{"formula": "SrCaHg", "sg": "#62", "xc": "HSE06", "largest atomic magnetic moment [μB]": 0.06, "saturation magnetisation μ_0M_s [T]": 0.04}
{"formula": "MgNiN", "sg": "#187", "xc": "r²SCAN+rVV10", "remark": "the magnetic order is undecided", "largest atomic magnetic moment [μB]": 0.71, "saturation magnetisation μ_0M_s [T]": 0.00, "abs(P(EF)) [%]": 0.0, "min(E_non-FM) − EFM [meV per magnetic atom]": -1}
{"formula": "Li8BaAu", "sg": "P-3m1", "xc": "r²SCAN+rVV10", "largest atomic magnetic moment [μB]": 0.20, "saturation magnetisation μ_0M_s [T]": 0.03, "abs(P(EF)) [%]": 19, "min(E_non-FM) − EFM [meV per magnetic atom]": 38.8}
{"formula": "SrEr2Mg5", "sg": "#123", "xc": "r²SCAN", "remark": "4f moments left out; the magnetic order is undecided", "largest atomic magnetic moment [μB]": 0.19, "saturation magnetisation μ_0M_s [T]": 0.04, "abs(P(EF)) [%]": 2, "min(E_non-FM) − EFM [meV per magnetic atom]": 1}
{"formula": "CaFeO2", "sg": "#115", "xc": "r²SCAN+rVV10", "largest atomic magnetic moment [μB]": 3.23, "saturation magnetisation μ_0M_s [T]": 0.00, "min(E_non-FM) − EFM [meV per magnetic atom]": -75}
{"formula": "Mn2Fe3B4", "sg": "#71", "xc": "r²SCAN", "largest atomic magnetic moment [μB]": 2.67, "saturation magnetisation μ_0M_s [T]": 1.76, "abs(P(EF)) [%]": 7, "min(E_non-FM) − EFM [meV per magnetic atom]": 41}
{"formula": "Pb2FeVO6", "sg": "#38", "xc": "r²SCAN+U", "largest atomic magnetic moment [μB]": 3.89, "saturation magnetisation μ_0M_s [T]": 0.00, "min(E_non-FM) − EFM [meV per magnetic atom]": -139.1}
{"formula": "Tl2NiMnO6", "sg": "P21/m", "xc": "r²SCAN+U", "largest atomic magnetic moment [μB]": 2.74, "saturation magnetisation μ_0M_s [T]": 0.00, "min(E_non-FM) − EFM [meV per magnetic atom]": -8}
{"formula": "YAl", "sg": "Cmcm", "xc": "r²SCAN", "largest atomic magnetic moment [μB]": 0.15, "saturation magnetisation μ_0M_s [T]": 0.09, "abs(P(EF)) [%]": 21, "min(E_non-FM) − EFM [meV per magnetic atom]": 26}
{"formula": "Li3Cu2TaO6", "sg": "C2/c", "xc": "r²SCAN", "largest atomic magnetic moment [μB]": 0.57, "saturation magnetisation μ_0M_s [T]": 0.00, "min(E_non-FM) − EFM [meV per magnetic atom]": -107}
{"formula": "Nb4CoGe3", "sg": "#140", "xc": "r²SCAN", "remark": "the magnetic order is undecided", "largest atomic magnetic moment [μB]": 1.74, "saturation magnetisation μ_0M_s [T]": 0.00, "abs(P(EF)) [%]": 0.0, "min(E_non-FM) − EFM [meV per magnetic atom]": -2}
{"formula": "MgTcAs", "sg": "#129", "xc": "r²SCAN", "remark": "the magnetic order is undecided", "largest atomic magnetic moment [μB]": 0.20, "saturation magnetisation μ_0M_s [T]": 0.05, "abs(P(EF)) [%]": 4, "min(E_non-FM) − EFM [meV per magnetic atom]": 0.0}
{"formula": "Ba2Y5Mg6", "sg": "#139", "xc": "r²SCAN", "remark": "the magnetic order is undecided", "largest atomic magnetic moment [μB]": 0.18, "saturation magnetisation μ_0M_s [T]": 0.02, "abs(P(EF)) [%]": 4, "min(E_non-FM) − EFM [meV per magnetic atom]": -4}
{"formula": "Ti3Tc", "sg": "#225", "xc": "r²SCAN", "largest atomic magnetic moment [μB]": 1.16, "saturation magnetisation μ_0M_s [T]": 0.52, "abs(P(EF)) [%]": 14, "min(E_non-FM) − EFM [meV per magnetic atom]": 43}
{"formula": "C14 CrBe2", "xc": "r²SCAN", "largest atomic magnetic moment [μB]": 2.65, "saturation magnetisation μ_0M_s [T]": 0.00, "min(E_non-FM) − EFM [meV per magnetic atom]": -369}
{"formula": "Ca2NiHg", "sg": "#225", "xc": "r²SCAN", "largest atomic magnetic moment [μB]": 0.39, "saturation magnetisation μ_0M_s [T]": 0.00, "abs(P(EF)) [%]": 0.0, "min(E_non-FM) − EFM [meV per magnetic atom]": -5}
{"formula": "CrSeCl", "sg": "#59", "xc": "r²SCAN+rVV10", "remark": "the magnetic order is undecided", "largest atomic magnetic moment [μB]": 2.82, "saturation magnetisation μ_0M_s [T]": 0.54, "min(E_non-FM) − EFM [meV per magnetic atom]": 0.0}
{"formula": "La2CoNiGa", "sg": "#44", "xc": "r²SCAN", "largest atomic magnetic moment [μB]": 1.43, "saturation magnetisation μ_0M_s [T]": 0.16, "abs(P(EF)) [%]": 26, "min(E_non-FM) − EFM [meV per magnetic atom]": 7.1}
{"formula": "Yb2SnH2", "sg": "#139", "xc": "r²SCAN", "remark": "the magnetic order is undecided", "largest atomic magnetic moment [μB]": 0.22, "saturation magnetisation μ_0M_s [T]": 0.06, "abs(P(EF)) [%]": 89, "min(E_non-FM) − EFM [meV per magnetic atom]": 1}
{"formula": "SrY3As3", "sg": "#123", "xc": "r²SCAN+rVV10", "largest atomic magnetic moment [μB]": 0.04, "saturation magnetisation μ_0M_s [T]": 0.03, "abs(P(EF)) [%]": 47, "min(E_non-FM) − EFM [meV per magnetic atom]": 36}
{"formula": "Ni4CoO5", "sg": "I4/m", "xc": "r²SCAN+U", "largest atomic magnetic moment [μB]": 2.57, "saturation magnetisation μ_0M_s [T]": 0.00, "min(E_non-FM) − EFM [meV per magnetic atom]": -100}
{"formula": "LiAcH3", "sg": "#221", "xc": "r²SCAN", "largest atomic magnetic moment [μB]": 0.06, "saturation magnetisation μ_0M_s [T]": 0.05, "abs(P(EF)) [%]": 0.0, "min(E_non-FM) − EFM [meV per magnetic atom]": 4.1}
{"formula": "Fe4ZnB4", "sg": "#71", "xc": "r²SCAN", "largest atomic magnetic moment [μB]": 2.11, "saturation magnetisation μ_0M_s [T]": 1.11, "abs(P(EF)) [%]": 21, "min(E_non-FM) − EFM [meV per magnetic atom]": 17}
{"formula": "NaSc4P4", "sg": "#139", "xc": "r²SCAN", "largest atomic magnetic moment [μB]": 0.04, "saturation magnetisation μ_0M_s [T]": 0.03, "abs(P(EF)) [%]": 59}